First-principles data

## Cu3TaS3Te (R3m, No. 160), [0001]–[1-100] shear strain: +2.25%
GW (G0W0 from HSE06) results
calculated band gap Eg: 2.76 eV